Calculations on gas-phase CO⁺ formation via e⁻ + Ru(CO)2(NH3) → Ru(CO)(NH3) + CO⁺ + 2e⁻ with ωB97M-V//ωB97X-D3(BJ) (remark: not checked against measurements) yield a thermochemical threshold at 0 K of 15.94 eV.
Calculations on an isolated slab with 8 metal-atom layers built from bulk ferroelectric Pca21 ZrO2 in the (011) orientation (polar axis c, with 1 × (O²⁻ added on the positive face and O²⁻ taken off on the negative face) per 38 Å² cell) with r2SCAN+rVV10 (remark: not checked against measurements; it may have no barrier to the lower form; only metastable) yield a distance between cation planes 7 and 8, counting from the positively polarised side of 1.709 angstrom.
With transition-state theory on r2SCAN+rVV10, we obtain for the reaction Mo(cht)(CO)3 → C10H7MoO3* + H* (by C-H scission; Mo(cht)(CO)3 = tricarbonyl(cycloheptatriene)molybdenum) at a full inhibitor layer of 3-hexyne (bound by hexyne → C6H9* + ½ H2; 3.4 per nm²) on bare W(110) (1.48 nm² cell, gas at 10 Pa) (remark: not checked against measurements; assumes that the H is carried off; from a constrained structure, not a true saddle; the top may be a constrained point on the way into the layer; with estimated vibrations) a log10 of the net turnover frequency in s⁻¹ at 150 °C, neglecting competing reactions of -36.5, a log10 of the net turnover frequency in s⁻¹ at 250 °C, neglecting competing reactions of -30.4 and a log10 of the net turnover frequency in s⁻¹ at 350 °C, neglecting competing reactions of -26.2.
With r2SCAN+rVV10, we obtain for dichlorobis(cyclopentadienyl)hafnium adsorbed on a full inhibitor layer of acetylacetone (enol) (bound by Hacac → C5H7O2* + ½ H2; 2.7 per nm²) on bare Cu(111) surface (surface cell area 1.48 nm²) (remark: the inhibitors move aside, over an unknown barrier) a shortest C–Cu distance between the molecule and the surface (C in the molecule, Cu in the surface) of 3.04 angstrom, a Δz of the precursor's Hf from the undisturbed layer's top heavy atom, positive above it of 1.6 angstrom and a Q_Bader(adsorbate) of -0.04 e.
With ωB97M-V//ωB97X-D3(BJ), we obtain for gaseous ReO3Me (name: methyltrioxorhenium) (remark: not checked against measurements; unsure, as CCSD(T) disagrees) an anion vertical detachment energy of 2.00 eV.
Calculations on the V_{Si} defect in sinoite (Si2N2O) (total spin moment of 0 μB in the 0 charge state and 1 μB in the -1 charge state, with a metastable structure in the 0 charge state) with r2SCAN (remark: a lower electronic state was found; one charge is never the lowest (negative U)) yield a generalised configuration coordinate offset ΔQ between the 0 and -1 charge states of 1.90 amu^½ Å and a maximum atomic displacement between charge states 0 and -1 of 0.16 angstrom.
With HSE06, we obtain for the V_{Ga} defect in wurtzite GaN (charge 0, spin 3/2, about C3v symmetry, nucleus: Ga with 4 N at 1.94 to 1.95 Å, 4.41 Å from the atom with the most spin, mean of 6 alike) an e²qQ/h for ⁶⁹Ga of 2.27 MHz, a quadrupolar asymmetry parameter η_Q of 0.41 and an integrated spin magnetization in the atom's Voronoi volume of 0.000 electrons.
Calculations on one Y atom on suspended single-layer 1H-MoS2 with a pair of neighbouring V_S in the upper face with RPBE on r2SCAN+rVV10 geometries (remark: not checked against measurements; the top is a crossing of two electronic states) yield a ΔE‡ for downward passage through the sheet, relative to the landing site on the upper face of 5.09 eV and an E_a for penetration of the sheet from below, from the landing site of 3.43 eV.
With PBEsol (partly with r2SCAN force constants) + T-matrix and Boltzmann transport, we obtain for the Ir_{C} defect in 3C-SiC (charge state +1, free-carrier scattering neglected) (remark: the same calculation in r2SCAN missed its lab check on dopants that give free carriers; the defect's scattering is probably a little low; from a small supercell, whose images affect the defect strongly) a lattice contribution to the thermal conductivity at 300 K with 1 × 10¹⁷ defects per cm³ of 480 W/m-K, a lattice thermal conductivity at 300 K for a defect concentration of 1 × 10¹⁸ cm⁻³ of 462 W/m-K, a phonon thermal conductivity at 300 K and a defect density of 1 × 10¹⁹ cm⁻³ of 367 W/m-K and a phononic thermal conductivity at 300 K with 1 × 10²⁰ defects per cubic centimeter of 157 W/m-K.
With HSE06, we obtain for interstitial C in HfO2 (space group Pca21) (in the lowest form on its migration path) (remark: a rival form or path lies close; not checked against measurements) a relaxation volume in charge state -2 with the Fermi level at the valence band maximum of 9.6 Å^3 and a relaxation volume in charge state -2 with the Fermi level at the conduction band minimum of 6.8 Å^3.
With ωB97M-V/SMD//B3LYP-D4, we obtain for the first transition state in the aqueous cleavage of the Si-O bond of Si(OH)3-OAs(OH)2 (a cluster model of arsenic-doped oxide) by water (helped by H3PO4) (3 further explicit waters, etchant at 1 mol/L, associative path; at this point: Si-O forms) a Si–O(leaving group) Wiberg bond index of 0.71, a partial charge on the central Si from IAO population analysis of 1.88 e, a net atomic charge of the leaving O from IAO population analysis of -0.96 e and a WBI(Si–O, forming) of 0.24.
Calculations on hydrogen hopping between interstitial positions in RuSi (space group Pm-3m) with r2SCAN+rVV10 on rescaled r2SCAN geometries (remark: not checked against measurements) yield a migration barrier for 3D diffusion without ZPE correction of 0.17 eV and an energy barrier to diffusion in 3D with zero-point vibrational energy from r2SCAN of 0.11 eV.
With RPBE-D3//r2SCAN+rVV10, we obtain for hexafluoroacetylacetone (enol) adsorbed on Si(100)-(2×1), with one OH and one H on each dimer, and every OH on the same side of the row (coverage 0.85 per nm², reacted: 1 of its O on 1 Si, 1 of its C on 1 Si, inserted into a surface bond, and in the adsorbate 1 O-H bond opened and 1 O-H bond formed, and in the surface 1 Si-Si bond opened) (remark: not checked against measurements; other products may be lower) a reactive adsorption energy relative to the gas-phase molecule (negative = exothermic) of -0.85 eV.
With HSE06 on r2SCAN geometries, we obtain for a Ga atom (neighbours O at 1.81, 1.84, 1.89 and 1.95 Å; nearest metal Zn at 2.79 Å; 4.02 Å from the defect) at an O vacancy holding one H (charge 0; as H on metal; the missing O was bonded to 1 Ga and 2 Zn; nearest metals Ga at 1.8 Å, Zn at 1.9 Å, Zn at 2.1 Å, Zn at 3.0 Å and Ga at 3.4 Å) in gallium zinc oxide (amorphous, 1 Ga per 2 Zn) (remark: a learned potential made the glass; this form is never the stable one in HSE06) a s-orbital spin population in the atom's PAW sphere of -0.001 electrons, a p spin population ρ_p inside the atom's PAW sphere of -0.002 electrons and a n_d↑ − n_d↓ in the atom's PAW sphere of 0.001 electrons.
Calculations on the aqueous oxidation of the Si-Sb bond of SiH2(OH)-SbH2 (a cluster model of antimony-doped silicon) by H2O2 (stepwise oxidation mechanism, 3 additional explicit waters, etchant concentration 1 mol/L) with ωB97M-V/SMD//B3LYP-D4 (remark: this method missed its lab check) yield an electronic energy of the post-reactive complex measured from the reactants at infinite separation of -466.7 kJ/mol.
Calculations on HfCl4 adsorbed on a full inhibitor layer of (dimethylamino)trimethylsilane (bound by SiMe3(NMe2) + H* → SiC3H9* + C2H7N; 3.9 per nm²) on a-Ta2O5 (4.7 OH/nm²) (1.27 nm² periodic slab, gas held at 10 Pa) with transition-state theory on ωB97M-V//r2SCAN+rVV10 (remark: not checked against measurements; one patch of a glass that a learned potential made; the slab has a lower form; with estimated vibrations) yield a log10 θ_mol,eq (fractional, non-reactive) at 250 °C of -8.9.